Calculated properties

Crystal  Symmetry  System  Functional  Remark  Result
Li₄WO₅  P1̄  electron carriers  HSE06 + spin-orbit coupling  -  (S²σ/τ)_max at T = 300 K 17 ×10¹⁰ W/(m K² s); (S²σ/τ)_max at T = 600 K 19 ×10¹⁰ W/(m K² s); (S²σ/τ)_max at T = 900 K 18 ×10¹⁰ W/(m K² s)
GaSiSe  R-3m  -  r²SCAN+rVV10  -  phonon contribution to the Helmholtz free energy (T = 50 K) 41 meV per atom; phonon contribution to the Helmholtz free energy (T = 100 K) 37 meV per atom; phonon contribution to the Helmholtz free energy (T = 200 K) 21 meV per atom; phonon contribution to the Helmholtz free energy (T = 298 K) -5 meV per atom; phonon contribution to the Helmholtz free energy (T = 600 K) -126 meV per atom; phonon contribution to the Helmholtz free energy (T = 1000 K) -345 meV per atom
cubic Dy₂O₃  -  dysprosium 3d core state, reference: dysprosium, in space group 194  r2SCAN  -  core-electron binding energy shift (ΔCEBE) -0.98 eV; initial-state CLS -3.67 eV; final-state contribution to the core-level shift 2.69 eV
melilite-type K₂CoV₂O₇  -  -  r²SCAN+U  -  heat of formation -2.3 eV per atom
Ru₄Al₃B₂  P4/mmm  -  r2SCAN  -  electron-phonon coupling parameter λ_ep 0.30; proportion of the total e-ph coupling strength λ carried by the three lowest-lying branches 12 %; T_c 0.00 K; T_c (anisotropic) 1.6 K; Sommerfeld constant γ including the electron-phonon factor (1 + λ) 6.8 mJ/(K² mol of formula units); density of states at the Fermi level for both spins 0.24 per eV per atom
Ag₃SbS₄  Pmn2₁  -  HSE06 + spin-orbit coupling  -  Seebeck coefficient S of the undoped material at 900 K -492 uV/K
HfTi2Ni3PdAs4  Pm  -  r²SCAN + spin-orbit coupling  The undoped crystal's own electrons and holes change the coefficient by 10 μV/K or more up to 10²⁰ per cm³ at 300 K, up to 10²¹ at 600 K and up to 10²¹ at 900 K, and the second set's often at heavier doping and lower temperature too. Those values, of which some even have their sign reversed, hang on the overlap, and on giving electrons and holes the same relaxation time. r2SCAN can close a real gap. HSE06 gives these bands no gap  smallest principal value of intrinsic σ/τ at 300 K 7.3 ×10¹⁸ per Ω m s; smallest principal value of intrinsic σ/τ at 600 K 9.8 ×10¹⁸ per Ω m s; smallest principal value of intrinsic σ/τ at 900 K 11 ×10¹⁸ per Ω m s
matlockite-type BaHCl  -  -  r2SCAN  -  square root of the c-axis mean-square displacement (MSD) of Ba at 298 K 0.113 Å; √⟨u_⊥c²⟩ of Ba at 298 K 0.099 Å; square root of the c-axis mean-square displacement (MSD) of H at 298 K 0.167 Å; √⟨u_⊥c²⟩ of H at 298 K 0.167 Å; square root of the c-axis mean-square displacement (MSD) of Cl at 298 K 0.131 Å; √⟨u_⊥c²⟩ of Cl at 298 K 0.125 Å